Simulation summary

compound, case, functional, remark, result
Cu(111) (clean surface), "reaction [C6H6N]* + HfCpCl3 → Cl* + [C6H6N]Hf(C5H5)Cl2 (HfCpCl3 = trichloro(cyclopentadienyl)hafnium) at a full inhibitor layer of aniline (bound by aniline → C6H6N* + ½ H2; 5.4 per nm²), less one molecule per cell,, 1.48 nm² cell", rev-vdW-DF2//r2SCAN+rVV10, not checked against measurements, ΔE_rxn (separated reactants → separated products) -0.04 eV
gaseous TeEt2, name: diethyltellurium, B2GP-PLYP-D3(BJ)//ωB97X-D3(BJ), not checked against measurements, vertical IP 7.60 eV; ionization energy (adiabatic) 7.56 eV